Calculated properties

Task: estimate the TM result for Pd₃Pt₃Ge₈ (P2/m, no. 10) (P2/m-type order, 100% pairs of dissimilar atoms).
Answer: computed energy gap 0.00 eV

Task: estimate the r2SCAN+D3(BJ) result for GeSiC (Ima2, no. 46) (at p = 1.5 GPa).
Answer: average DOS within approximately ±0.2 eV of the Fermi level 0.356 states/eV per atom